RbCuC2 (P42/mmc); PBEsol+D3 (remark: doubtful); directionally averaged hole effective mass (harmonic mean) 1.046 m_e